Computed values

crystal, system, functional, remark, "integrated IR absorption intensity per cell, polarised along the surface normal [km/mol]"
Si(001)-2×1 surface without adsorbates, "band of the Si-H stretch of SiH bonded to two Cl and Ge (one mode per cell) at the reacting site after the step SiH2Cl2(g) → SiHCl2* + H* (at neighbouring atoms of two dimers in one row (bare Ge and bare Ge)), 2.4 nm² surface cell", GGA-PBEsol, not checked against measurements; the product may have lower forms, 8.7
"NH2/H-terminated AlN(10-10) (one NH2 on each surface Al, one H on each surface N)", "band of the umbrella of CH3 bonded to N (3 modes per cell) at the reacting site after the step N-H* + Hf(NEtMe)4 → N-Hf(NEtMe)3* + HNEtMe, 0.9 nm² surface cell", GGA-PBEsol, not checked against measurements; the product may have lower forms, 0.6
(0001)-oriented β-Si3N4 with 6.0 NH2 and 6.0 NH surface species per nm², "band of the bend of NH bonded to two Si (the lower in wavenumber of 2 such; one mode per cell) at the reacting site before the step N-H* + SiMe2(NMe2)2 → N-SiMe2(NMe2)* + HNMe2, 1.5 nm² surface cell", rev-vdW-DF2, "not checked against measurements; less sure, as it couples to atoms that were held", 0.0
NH2-terminated α-cristobalite SiO2(101) (4.9 NH2/nm²), "band of the wag of NH2 bonded to Hf and Si (the higher in wavenumber of 2 such; one mode per cell) at the reacting site after the step N-H* + HfCl4 → N-HfCl3* + HCl, 1.6 nm² surface cell", rev-vdW-DF2, not checked against measurements; one of several forms of this termination; the product may have lower forms, 33